Sr2ZrSnO6 (space group Amm2) by DFT-PBEsol → calculated smallest direct gap 3.729 eV
Pt2Ge (space group P63/mmc), on the lattice of Co2Ge by DFT-PBEsol → mean distance to the nearest neighbour 2.341 Å, mean distance from the Pt site to its first shell of neighbours 2.534 Å